Task: estimate the r²SCAN+rVV10 result for interstitial O in GaGe2Sb (I-42d) (remark: with the framework broken).
Answer: binding energy for single-O insertion 1.71 eV

Task: estimate the DFT-r2SCAN result for interstitial O in FeCo7 (Fm-3m).
Answer: binding energy for single-O insertion 0.42 eV, relaxation volume of one O interstitial 10.0 Å3 and change in total magnetization of the cell upon insertion of one O atom 0.76 μB

Q: What does DFT-r2SCAN give for interstitial oxygen (O_i) in trigonal C1 Nb1 Ta1 (P3m1)?
A: The binding energy for single-O insertion is 2.85 eV, the relaxation volume of one O interstitial is 2.1 Å3 and the change in total magnetization of the cell upon insertion of one O atom is 0.00 μB.

Q: What does r²SCAN+U give for the oxygen self-interstitial (O_i) in monoclinic Mn1 Na2 O8 Sr1 V2 (P21/c)?
A: The binding energy for single-O insertion is -0.81 eV, the relaxation volume of one O interstitial is 7.0 Å3, the change in total magnetization of the cell upon insertion of one O atom is 0.00 μB and the magnitude of the volume change on inserting one O atom is 6.98 Å3.

Task: estimate the revTPSS result for interstitial O in V2GaC (P63/mmc).
Answer: binding energy for single-O insertion 1.66 eV, relaxation volume of one O interstitial 7.1 Å3 and change in total magnetization of the cell upon insertion of one O atom 0.00 μB

Q: What does r²SCAN+U give for the oxygen self-interstitial (O_i) in tetragonal Co1 Mn2 O4 (I41/amd)?
A: The binding energy for single-O insertion is -1.70 eV, the relaxation volume of one O interstitial is 9.7 Å3, the change in total magnetization of the cell upon insertion of one O atom is 0.00 μB and the magnitude of the volume change on inserting one O atom is 9.73 Å3.

Q: What does DFT-r2SCAN give for interstitial oxygen (O_i) in hexagonal B3 Pd7 (P63mc) (remark: with the framework broken)?
A: The binding energy for single-O insertion is 0.60 eV.

Q: What does DFT-r2SCAN give for interstitial oxygen (O_i) in tetragonal Co1 Ni1 Si4 (P4/mmm)?
A: The binding energy for single-O insertion is 0.81 eV, the relaxation volume of one O interstitial is 12.0 Å3 and the change in total magnetization of the cell upon insertion of one O atom is 0.00 μB.

Q: What does DFT-r2SCAN give for interstitial oxygen (O_i) in cubic Ga1 N1 Sc3 (Pm-3m)?
A: The binding energy for single-O insertion is 3.93 eV, the relaxation volume of one O interstitial is 5.0 Å3 and the change in total magnetization of the cell upon insertion of one O atom is 0.00 μB.

Q: What does DFT-r2SCAN give for the oxygen self-interstitial (O_i) in rhombohedral Mg1 O1 Sc2 (R-3m)?
A: The binding energy for single-O insertion is 5.48 eV, the relaxation volume of one O interstitial is 7.0 Å3 and the change in total magnetization of the cell upon insertion of one O atom is 0.00 μB.

Q: What does r²SCAN+rVV10 give for interstitial oxygen (O_i) in orthorhombic Cd1 Hg2 S1 Te2 (Cmc21)?
A: The binding energy for single-O insertion is 0.52 eV, the relaxation volume of one O interstitial is 5.5 Å3 and the change in total magnetization of the cell upon insertion of one O atom is 0.00 μB.

Q: What does r²SCAN+rVV10 give for interstitial oxygen (O_i) in rhombohedral ordered MgTe0.5Se0.5 (R3m) (remark: may include the filling of a band)?
A: The binding energy for single-O insertion is 1.12 eV.

Task: estimate the DFT-r2SCAN result for interstitial oxygen (O_i) in cubic P1 Rh6 Sc2 (Fm-3m).
Answer: binding energy for single-O insertion 1.11 eV, relaxation volume of one O interstitial 6.8 Å3 and change in total magnetization of the cell upon insertion of one O atom 0.00 μB

Task: estimate the DFT-r2SCAN result for interstitial oxygen (O_i) in hexagonal Ni2 Sn1 (P63/mmc).
Answer: binding energy for single-O insertion 0.12 eV, relaxation volume of one O interstitial 12.5 Å3 and change in total magnetization of the cell upon insertion of one O atom 0.98 μB

Q: What does DFT-r2SCAN give for interstitial oxygen (O_i) in rhombohedral N1 Zr3 (R-3c)?
A: The binding energy for single-O insertion is 5.62 eV, the relaxation volume of one O interstitial is -0.6 Å3 and the change in total magnetization of the cell upon insertion of one O atom is 0.00 μB.

Task: estimate the DFT-r2SCAN result for interstitial oxygen (O_i) in tetragonal C4 Nb4 Ta1 (I4/m).
Answer: binding energy for single-O insertion 2.78 eV, relaxation volume of one O interstitial 1.9 Å3 and change in total magnetization of the cell upon insertion of one O atom 0.00 μB

Task: estimate the DFT-r2SCAN result for the oxygen self-interstitial (O_i) in orthorhombic Nb1 O3 Sr1 (Pnma) (remark: with the framework broken).
Answer: binding energy for single-O insertion 3.08 eV

Q: What does r²SCAN+U give for interstitial O in YCoW2O8 (P1)?
A: The binding energy for single-O insertion is 1.71 eV and the relaxation volume of one O interstitial is 17.5 Å3.

Task: estimate the DFT-r2SCAN result for interstitial oxygen (O_i) in monoclinic C1 Nb1 Ti3 (C2/m).
Answer: binding energy for single-O insertion 5.96 eV, relaxation volume of one O interstitial 1.4 Å3 and change in total magnetization of the cell upon insertion of one O atom 0.00 μB

Task: estimate the DFT-PBEsol result for interstitial oxygen (O_i) in monoclinic Pt3 Sb4 Sn2 (Pm).
Answer: binding energy for single-O insertion 0.92 eV, relaxation volume of one O interstitial 8.6 Å3 and change in total magnetization of the cell upon insertion of one O atom 0.00 μB

Task: estimate the DFT-r2SCAN result for the oxygen self-interstitial (O_i) in rhombohedral ordered Cd0.8Zn0.2O (R3m) (remark: may include the filling of a band).
Answer: binding energy for single-O insertion -0.56 eV

Q: What does r²SCAN+rVV10 give for interstitial oxygen (O_i) in trigonal As2 Te1 Y3 (P-3m1)?
A: The binding energy for single-O insertion is 3.60 eV, the relaxation volume of one O interstitial is 12.8 Å3 and the change in total magnetization of the cell upon insertion of one O atom is 0.00 μB.

Q: What does DFT-r2SCAN give for interstitial oxygen (O_i) in hexagonal Co1 Sb2 Zr6 (P-62m)?
A: The binding energy for single-O insertion is 4.44 eV, the relaxation volume of one O interstitial is 9.6 Å3 and the change in total magnetization of the cell upon insertion of one O atom is 0.00 μB.

Task: estimate the DFT-r2SCAN result for interstitial oxygen (O_i) in B2 RhZn.
Answer: binding energy for single-O insertion -0.39 eV, relaxation volume of one O interstitial 11.2 Å3 and change in total magnetization of the cell upon insertion of one O atom 0.00 μB